Within r2SCAN meta-GGA, Sn on Hf's site next to Y on Hf's site in monoclinic HfO2 (P21/c) (charge -1) (remark: such values missed their lab check) is found to have a defect-induced change in the 1s binding energy of one oxygen atom 0.8 Å from the center of the defect (initial-state model, relative to the perfect crystal) of -0.37 eV, a defect-induced change in the 1s binding energy of one oxygen atom 2.3 Å from the center of the defect (initial-state model, relative to the perfect crystal) of -0.11 eV, a defect-induced change in the 1s binding energy of one oxygen atom 2.4 Å from the center of the defect (initial-state model, relative to the perfect crystal) of -0.03 eV, a defect-induced change in the 1s binding energy of one oxygen atom 2.5 Å from the center of the defect (initial-state model, relative to the perfect crystal) of -0.40 eV, an initial-state ΔEB(O 1s), defective minus perfect crystal, for a single atom 3.0 Å from the defect centre (lower signed value of 2 site types there) of -0.60 eV and an initial-state O 1s core-level binding energy shift relative to the pristine crystal for an atom 3.0 Å from the defect center (higher value of 2 inequivalent site types at that distance) of -0.32 eV. La incorporated on the Zr sublattice adjacent to Y incorporated on the Zr sublattice in ordered Hf0.5Zr0.5O2 (Pc) (polar orthorhombic phase, alternating Hf/Zr (001) layers, charge state 0) was studied in r2SCAN meta-GGA (remark: such values missed their lab check), where its defect-induced change in the 1s binding energy of one oxygen atom 1.7 Å from the center of the defect (initial-state model, relative to the perfect crystal) equals 2.63 eV, its defect-induced change in the 1s binding energy of one oxygen atom 1.9 Å from the center of the defect (initial-state model, relative to the perfect crystal) equals -0.12 eV, its defect-induced change in the 1s binding energy of one oxygen atom 2.3 Å from the center of the defect (initial-state model, relative to the perfect crystal) equals -0.30 eV, its initial-state contribution to the O 1s XPS binding-energy shift from the pristine crystal, averaged over 2 atoms 2.7 Å from the defect centre equals -0.14 eV, its defect-induced change in the 1s binding energy of one oxygen atom 2.8 Å from the center of the defect (initial-state model, relative to the perfect crystal) equals -0.32 eV and its defect-induced change in the 1s binding energy of one oxygen atom 3.0 Å from the center of the defect (initial-state model, relative to the perfect crystal) equals 2.92 eV.